Computed values

BeCN2 (space group I-4m2, no. 119) | HSE06 (remark: doubtful) | hole mass (harmonic mean over directions) 0.722 m_e
InGa2Sb3 (space group Cmc21), (110) surface, 8.6 Å film | HISS (remark: doubtful: it includes the strain energy of another functional's geometry) | surface energy 0.48 J/m2